DFT results

We ran DFT-PBEsol on Fe3Co2Ni (space group #164) and found that its DOS within ~0.2 eV of EF is 1.218 states/eV per atom, its spin polarization P close to the Fermi level is -76.46 % and its highest spin magnetic moment among all atomic sites is 2.659 Bohr magnetons. When ZrTi3Si4 (space group #6) is calculated with r2SCAN+rVV10, the DOS within ~0.2 eV of EF is 0.277 states/eV per atom. When CaGa2As2 (space group #166) (-1% strain applied along the [11-20] axis) is calculated with DFT-PBE, the unit-cell parameter a is 4.034 Å, the lattice constant c is 25.27 Å, the mass per unit volume is 4.634 g/cc, the ⟨dNN⟩ is 2.609 Å, the min. As–1NN distance is 2.542 Å and the maximum first-shell bond length around arsenic is 2.554 Å. When unstrained CaGa2As2 (trigonal) is measured, the density is 4.793 g/cm³ (200 K, calculated from X-ray cell). When Au2Al2Se3Te (space group #5) is calculated with DFT-PBE, the heat of formation is -0.44 eV per atom. We ran DFT-PBEsol on Fe3Co2Cu7 (space group #115) (at a pressure of 4 GPa) and found that its unit-cell parameter a is 3.567 Å, its lattice constant c is 10.45 Å, its mass per unit volume is 9.120 g/cc, its ⟨dNN⟩ is 2.464 Å, its min. Co–1NN distance is 2.437 Å and its maximum first-shell bond length around cobalt is 2.522 Å. When SnPbO2 (space group #8) is calculated with DFT (LDA), the volume per atom is 17.3 Å^3/atom. When wurtzite SiGe (-1.2% strain applied along the [11-20] axis) is calculated with revPBE, the computed direct gap Eg,dir is 0.504 eV. When Ta2NbCN2 (space group #44) is calculated with DFT-PBE, the mass per unit volume is 11.64 g/cc, the ⟨dNN⟩ is 2.105 Å, the unit-cell parameter a is 5.857 Å, the cell length b is 9.094 Å and the lattice constant c is 5.303 Å. When SrTiN2 (space group #187) is calculated with DFT-PBEsol, the heat of formation is -0.50 eV per atom. When a sheet of WTe2 is calculated with DFT-PBE, the IP is 4.70 eV. When CdHg3Se4 (space group #215) ((001) in-plane biaxial strain of -1%) is calculated with DFT-r2SCAN (remark: without LO-TO splitting), the top zone-centre optical mode is 178 1/cm. We ran PBE+D3(BJ) on TiPtSe4 (space group P2/m) and found that its heat of formation is -0.66 eV per atom. When ZnLiAl (space group #99) (at the lattice parameters of ZnGaAl) is calculated with DFT-PBEsol, the DOS within ~0.2 eV of EF is 0.364 states/eV per atom and the Fermi-surface average of vF is 9.203 10⁵ m/s. We ran PET-OMAD-S (machine-learned potential) on AgGaSSe (space group #1) (P1 ordering, 67% unlike pairs) and found that its volume per atom is 22.5 Å^3/atom. When RuCo4Si10 (space group #166) (+1.5% strain applied along the [0001] axis) is calculated with DFT-PBE, the unit-cell parameter a is 3.765 Å, the lattice constant c is 48.88 Å, the mass per unit volume is 5.128 g/cc, the ⟨dNN⟩ is 2.318 Å, the min. Ru–1NN distance is 2.459 Å and the maximum first-shell bond length around ruthenium is 2.581 Å. We ran SevenNet-l3i5 (machine-learned potential) on Cu2InGaSe4 (space group I-4) and found that its heat of formation is -0.46 eV per atom.